formula, symmetry, system, expt., functional, remark, result
KHI2, P63/mmc, -, -, DFT (PBEsol), -, mean high-frequency relative permittivity 2.815; zero-frequency electronic refractive index (directional average) 1.678; refractive index difference ne − no 0.399
rhombohedral Be3ZnS2Se2, No. 160, -, -, DD-r2SCANH, -, computed Eg (direct) 4.456 eV
rhombohedral Mg3Zr2, No. 166, -, -, DFT (r2SCAN), -, average volume per atom 23.3 A^3/atom
AlN, -, -, band gap 6.3 eV (hexagonal), HSE12, -, computed Eg (direct) 6.052 eV
Ta5Rh, P4/mmm, "+2% biaxial strain in the (001) plane, other dimensions held", -, DFT (r2SCAN), -, mean nearest-neighbour distance 2.849 Å; shortest Ta–X distance (X in the first shell) 2.825 Å; longest Ta bond length in the first coordination shell 3.323 Å
hexagonal TiAuIn, No. 194, -, -, r2SCAN+rVV10, -, computed bandgap energy 0.00 eV
NaTbO2, I41/amd, -0.5% biaxial strain in the (001) plane, -, PET-OMat-S (machine-learned potential), without LO-TO splitting, ω_max(Γ) 404 cm^-1
monoclinic MnNi2, No. 12, -, -, BEEF-vdW, not the ground state; doubtful: it includes the strain energy of another functional's geometry, enthalpy of formation -0.09 eV/atom